First-principles data

r2SCAN predicts that PrSbO4 (space group P2_1/c, #14) has a shortest Sb–O bond length of 1.94 Å and a shortest Pr–O bond length of 2.35 Å.